SiHMe3 adsorbed on fluorinated α-Al2O3(0001), with 15.3 bridging F per nm² (molecular adsorption, coverage 0.73 nm⁻²) was studied in rev-vdW-DF2//r2SCAN+rVV10 (remark: not checked against measurements), where its adsorption energy (negative if bound) equals -0.25 eV. CO adsorbed on α-cristobalite SiO₂(101) with 4.9 F per nm² (molecular adsorption, coverage 0.61 nm⁻²) was studied in r2SCAN+rVV10 (remark: not checked against measurements), where its adsorption energy (negative if bound) equals -0.16 eV. EtOH adsorbed on Si(100)-(2×1), with one H on each dimer atom (molecular adsorption, coverage 0.85 nm⁻²) was studied in RPBE-D3//r2SCAN+rVV10 (remark: not checked against measurements), where its adsorption energy (negative if bound) equals -0.26 eV. Within RPBE//rev-vdW-DF2, NH₃ on NH-precovered Mo(110) (7.1 NH/nm²) (A = 1.12 nm²) (remark: the same calculation in rev-vdW-DF2 missed its lab check on clean surfaces; the layer rearranges into a lower form than its reference; the search may have missed a lower arrangement of the layer) is found to have an adsorption energy (negative if bound) of -0.20 eV and a change in adsorption energy from the clean surface (positive if weaker) of 0.47 eV. Within r2SCAN+rVV10, Cr(CO)₆ on θ = 0.25 ML O (hcp hollows, 2×2) on Ru(0001) (molecular adsorption, coverage 0.99 nm⁻²) (remark: not checked against measurements; at best metastable, as a reacted form is lower in r2SCAN+rVV10) is found to have an adsorption energy (negative if bound) of -3.10 eV. N2O adsorbed on hydroxylated monoclinic HfO2(-111), with 2.3 terminal OH, 2.3 bridging OH and 2.3 H2O per nm² (coverage 0.76 per nm², intact) was studied in HSE06-D3//r2SCAN+rVV10 (remark: not checked against measurements), where its adsorption energy (negative if bound) equals -0.47 eV. EtOH adsorbed on bare W(110) (coverage 0.88 per nm², intact) was studied in vdW-DF2 (remark: the same calculation in r2SCAN+rVV10 missed its lab check), where its adsorption energy (negative if bound) equals -0.74 eV. NF₃/β-Si₃N₄(0001) with 6.0 OH and 6.0 NH per nm² (molecular adsorption, coverage 0.67 nm⁻²) was studied in r2SCAN+rVV10 (remark: not checked against measurements; the surface is metastable, as it has a lower form), where its adsorption energy (negative if bound) equals -0.30 eV.